At the HSE06+D3(BJ) level, Cu2TeBr6 (R-3) shows a computed bandgap of 2.42 eV.